Relaxed structures from a DFT study of cyclo[C(CH3)CH2CH2CH2CH] adsorbed on Si-terminated HfSi(210) (axes b < c < a)

They can include metastable forms and reference structures, such as a clean host or a free molecule. Learned potentials proposed many of the starting structures, and made any amorphous part.

A slab (C6H10Hf24Si24), relaxed in rev-vdW-DF2 with the first 20 atoms held:
64
Lattice="11.48 0 0 -4.7718 9.3161 0 0 0 22.5" pbc="T T F"
Si 0.788 1.233 6
Si 4.815 4.577 6
Si -1.598 5.891 6
Si 2.429 9.235 6
Hf 9.566 1.217 6.156
Hf 3.223 2.393 6.156
Hf 7.18 5.875 6.156
Hf 0.837 7.051 6.156
Hf 6.514 2.595 6.669
Hf 0.172 3.771 6.669
Hf 4.129 7.253 6.669
Hf -2.214 8.428 6.669
Si 4.923 0.411 6.825
Si 8.95 3.754 6.825
Si 2.537 5.069 6.825
Si 6.564 8.412 6.825
Si 2.329 3.303 8.543
Si 7.395 4.618 8.543
Si -0.057 7.961 8.543
Si 5.009 9.276 8.543
Hf 0.738 1.11 8.759
Hf 4.687 4.612 8.759
Hf -1.649 5.769 8.761
Hf 2.3 9.276 8.753
Hf 4.031 1.339 9.238
Hf 9.177 2.484 9.24
Hf 1.643 6.001 9.24
Si 0.078 3.762 9.347
Hf 6.792 7.145 9.255
Si -2.31 8.418 9.349
Si 6.454 2.522 9.394
Si 4.065 7.19 9.354
Hf 2.237 3.342 11.178
Hf 7.363 4.54 11.186
Hf -0.152 7.998 11.178
Hf 4.983 9.194 11.188
Si -0.146 2.084 11.348
Si 2.555 7.992 11.327
Si 4.95 3.323 11.352
Si -2.538 6.738 11.361
Hf 1.582 0.087 11.623
Hf -0.791 4.755 11.62
Hf 4.353 5.904 11.615
Hf 6.749 1.243 11.754
Si 3.961 1.201 12.035
Si 9.052 2.571 12.014
Si 1.608 5.858 12.059
Si 6.646 7.204 12.074
H 9.4 0.001 14.006
H 2.69 7.9 14.241
H 5.545 0.491 14.396
H 7.188 3.923 14.41
H 5.572 3.154 14.469
C 6.62 0.6 14.555
C 7.23 1.795 14.79
H 9.377 2.256 14.85
C 6.585 3.139 14.895
C 2.744 8.757 14.93
C 8.912 0.086 14.997
C 8.638 1.569 15.294
H 4.81 8.923 15.723
H 2.428 8.384 15.924
H 6.516 3.412 15.964
H 8.636 1.768 16.385

A slab (C6H10Hf24Si24), relaxed in rev-vdW-DF2 with the first 20 atoms held:
64
Lattice="11.48 0 0 -4.7718 9.3161 0 0 0 22.5" pbc="T T F"
Si 0.788 1.233 6
Si 4.815 4.577 6
Si -1.598 5.891 6
Si 2.429 9.235 6
Hf 9.566 1.217 6.156
Hf 3.223 2.393 6.156
Hf 7.18 5.875 6.156
Hf 0.837 7.051 6.156
Hf 6.514 2.595 6.669
Hf 0.172 3.771 6.669
Hf 4.129 7.253 6.669
Hf -2.214 8.428 6.669
Si 4.923 0.411 6.825
Si 8.95 3.754 6.825
Si 2.537 5.069 6.825
Si 6.564 8.412 6.825
Si 2.329 3.303 8.543
Si 7.395 4.618 8.543
Si -0.057 7.961 8.543
Si 5.009 9.276 8.543
Hf 0.737 1.111 8.767
Hf 4.686 4.611 8.753
Hf -1.645 5.763 8.764
Hf 2.301 9.271 8.751
Hf 4.029 1.337 9.246
Hf 9.18 2.486 9.245
Hf 1.642 5.997 9.232
Hf 6.796 7.142 9.249
Si 4.069 7.184 9.35
Si 6.451 2.526 9.353
Si 0.074 3.765 9.389
Si -2.304 8.414 9.351
Hf 2.244 3.326 11.181
Hf 7.369 4.524 11.183
Hf -0.141 7.989 11.183
Hf 4.988 9.183 11.185
Si -2.531 6.723 11.327
Si 2.572 7.978 11.348
Si -0.148 2.077 11.353
Si 4.951 3.318 11.36
Hf 1.591 0.086 11.62
Hf 6.734 1.236 11.618
Hf 4.366 5.899 11.614
Hf -0.792 4.755 11.761
Si 9.028 2.516 12.036
Si 1.635 5.844 12.015
Si 3.989 1.187 12.07
Si 6.659 7.2 12.064
H -0.229 7.655 13.998
H -2.544 7.005 14.226
H 1.495 3.493 14.431
H 9.257 4.322 14.373
H -0.109 2.697 14.472
C -1.475 5.1 14.54
C -0.159 4.843 14.783
C 0.498 3.506 14.902
H 1.528 6.25 14.862
C -1.837 6.519 14.916
C -0.469 7.22 14.989
C 0.527 6.091 15.295
H -0.437 8.045 15.714
H -2.328 6.497 15.909
H 0.653 3.288 15.975
H 0.67 5.965 16.387

A slab (C6H10Hf24Si24), relaxed in rev-vdW-DF2 with the first 20 atoms held:
64
Lattice="11.48 0 0 -4.7718 9.3161 0 0 0 22.5" pbc="T T F"
Si 0.788 1.233 6
Si 4.815 4.577 6
Si -1.598 5.891 6
Si 2.429 9.235 6
Hf 9.566 1.217 6.156
Hf 3.223 2.393 6.156
Hf 7.18 5.875 6.156
Hf 0.837 7.051 6.156
Hf 6.514 2.595 6.669
Hf 0.172 3.771 6.669
Hf 4.129 7.253 6.669
Hf -2.214 8.428 6.669
Si 4.923 0.411 6.825
Si 8.95 3.754 6.825
Si 2.537 5.069 6.825
Si 6.564 8.412 6.825
Si 2.329 3.303 8.543
Si 7.395 4.618 8.543
Si -0.057 7.961 8.543
Si 5.009 9.276 8.543
Hf 0.738 1.109 8.768
Hf 4.687 4.611 8.754
Hf -1.645 5.764 8.763
Hf 2.3 9.27 8.751
Hf 4.029 1.338 9.247
Hf 9.18 2.486 9.24
Hf 1.641 5.998 9.23
Hf 6.798 7.142 9.254
Si 4.069 7.184 9.349
Si 6.451 2.526 9.352
Si 0.075 3.763 9.39
Si -2.302 8.414 9.351
Hf 2.243 3.326 11.185
Hf 7.37 4.522 11.182
Hf -0.141 7.99 11.18
Hf 4.988 9.183 11.185
Si -2.527 6.719 11.338
Si 2.573 7.98 11.345
Si -0.147 2.073 11.355
Si 4.95 3.319 11.362
Hf 1.591 0.084 11.622
Hf 6.733 1.236 11.616
Hf 4.368 5.902 11.613
Hf -0.782 4.744 11.768
Si 9.024 2.516 12.02
Si 1.638 5.851 12.007
Si 3.989 1.186 12.069
Si 6.663 7.2 12.073
H 1.589 3.39 14.126
H -2.143 4.54 14.349
H -1.686 7.147 14.342
H 0.032 7.653 14.295
H -0.557 2.316 14.357
C -1.065 4.465 14.517
C -0.272 5.555 14.735
C -0.696 6.985 14.788
H 1.918 5.66 14.881
C -0.391 3.195 14.998
C 1.092 3.605 15.091
C 1.057 5.124 15.313
H -0.734 7.3 15.848
H 1.646 3.062 15.869
H -0.796 2.942 15.997
H 1.037 5.373 16.393

A slab (C6H10Hf24Si24), relaxed in rev-vdW-DF2 with the first 20 atoms held:
64
Lattice="11.48 0 0 -4.7718 9.3161 0 0 0 22.5" pbc="T T F"
Si 0.788 1.233 6
Si 4.815 4.577 6
Si -1.598 5.891 6
Si 2.429 9.235 6
Hf 9.566 1.217 6.156
Hf 3.223 2.393 6.156
Hf 7.18 5.875 6.156
Hf 0.837 7.051 6.156
Hf 6.514 2.595 6.669
Hf 0.172 3.771 6.669
Hf 4.129 7.253 6.669
Hf -2.214 8.428 6.669
Si 4.923 0.411 6.825
Si 8.95 3.754 6.825
Si 2.537 5.069 6.825
Si 6.564 8.412 6.825
Si 2.329 3.303 8.543
Si 7.395 4.618 8.543
Si -0.057 7.961 8.543
Si 5.009 9.276 8.543
Hf 0.738 1.11 8.769
Hf 4.687 4.612 8.754
Hf -1.644 5.764 8.764
Hf 2.3 9.271 8.751
Hf 4.03 1.339 9.246
Hf 9.18 2.486 9.241
Hf 1.641 5.999 9.23
Hf 6.798 7.143 9.254
Si 4.069 7.185 9.349
Si 6.451 2.526 9.352
Si 0.075 3.764 9.39
Si -2.303 8.415 9.351
Hf 2.243 3.328 11.185
Hf 7.37 4.523 11.182
Hf -0.141 7.991 11.18
Hf 4.989 9.184 11.185
Si -2.527 6.72 11.336
Si 2.573 7.982 11.345
Si -0.147 2.075 11.357
Si 4.95 3.321 11.362
Hf 1.592 0.085 11.622
Hf 6.734 1.238 11.617
Hf 4.369 5.903 11.613
Hf -0.782 4.747 11.768
Si 9.025 2.517 12.022
Si 1.639 5.854 12.007
Si 3.989 1.187 12.068
Si 6.663 7.201 12.072
H 1.634 3.47 14.148
H -2.131 4.533 14.346
H -1.74 7.15 14.339
H -0.034 7.694 14.277
H -0.489 2.35 14.36
C -1.052 4.485 14.518
C -0.287 5.594 14.737
C -0.743 7.014 14.78
H 1.899 5.752 14.885
C -0.349 3.231 15.004
C 1.123 3.678 15.107
C 1.051 5.198 15.32
H -0.782 7.338 15.837
H 1.682 3.154 15.894
H -0.756 2.968 15.999
H 1.024 5.454 16.398

A slab (C6H10Hf24Si24), relaxed in rev-vdW-DF2 with the first 20 atoms held:
64
Lattice="11.48 0 0 -4.7718 9.3161 0 0 0 22.5" pbc="T T F"
Si 0.788 1.233 6
Si 4.815 4.577 6
Si -1.598 5.891 6
Si 2.429 9.235 6
Hf 9.566 1.217 6.156
Hf 3.223 2.393 6.156
Hf 7.18 5.875 6.156
Hf 0.837 7.051 6.156
Hf 6.514 2.595 6.669
Hf 0.172 3.771 6.669
Hf 4.129 7.253 6.669
Hf -2.214 8.428 6.669
Si 4.923 0.411 6.825
Si 8.95 3.754 6.825
Si 2.537 5.069 6.825
Si 6.564 8.412 6.825
Si 2.329 3.303 8.543
Si 7.395 4.618 8.543
Si -0.057 7.961 8.543
Si 5.009 9.276 8.543
Hf 0.737 1.109 8.759
Hf 4.687 4.612 8.76
Hf -1.649 5.769 8.762
Hf 2.3 9.276 8.753
Hf 4.03 1.339 9.232
Hf 9.176 2.482 9.241
Hf 1.643 6.002 9.244
Si 0.078 3.762 9.346
Hf 6.792 7.143 9.255
Si -2.31 8.417 9.348
Si 6.452 2.522 9.396
Si 4.066 7.19 9.354
Hf 2.237 3.34 11.178
Hf 7.362 4.537 11.19
Hf -0.154 7.995 11.176
Hf 4.982 9.192 11.185
Si -0.145 2.082 11.347
Si 2.553 7.993 11.333
Si 4.947 3.323 11.351
Si -2.538 6.735 11.365
Hf 1.58 0.084 11.621
Hf -0.79 4.753 11.621
Hf 4.351 5.902 11.616
Hf 6.744 1.25 11.764
Si 3.958 1.196 12.019
Si 9.056 2.567 12.013
Si 1.609 5.858 12.066
Si 6.644 7.202 12.072
H 7.04 3.952 14.136
H 9.535 0.159 14.294
H 3.333 8.397 14.34
H 5.74 0.268 14.351
H 4.899 2.866 14.361
C 6.322 1.178 14.52
C 7.67 1.166 14.737
C 3.794 9.288 14.787
H 9.059 2.861 14.889
C 5.703 2.475 15.003
C 6.916 3.422 15.1
C 8.116 2.488 15.319
H 4.023 9.067 15.846
H 6.809 4.187 15.88
H 5.257 2.298 16
H 8.303 2.32 16.399
